{"formula": "Cu2O", "sg": "Pn-3m", "case": "Cl on O's site", "xc": "DD-RSH-CAM", "remark": "this charge state isn't settled", "shortest Cl–Cu bond length, q = +1 [angstrom]": 2.13, "Cl off-site displacement, q = +1 [angstrom]": 0.01, "shortest Cl–Cu bond length, q = 0 [angstrom]": 2.26, "Cl off-site displacement, q = 0 [angstrom]": 1.52, "shortest Cl–Cu bond length, q = -1 [angstrom]": 2.28, "Cl off-site displacement, q = -1 [angstrom]": 1.69}